Task: estimate the transition-state theory on ωB97M-V//r2SCAN+rVV10 result for Mo(CO)6 adsorbed on a full inhibitor layer of benzotriazole (bound by benzotriazole + OH* → C6H4N3* + H2O; 2.1 per nm²) on amorphous SiO$_{2}$ with 4.1×10¹⁴ OH/cm² (1.45 nm² cell, gas at 10 Pa) (remark: not checked against measurements; one patch of a glass that a learned potential made; the slab has a lower form; with estimated vibrations).
Answer: log10 of the equilibrium fractional coverage by the intact molecule, ignoring reactions (250 °C) -5.8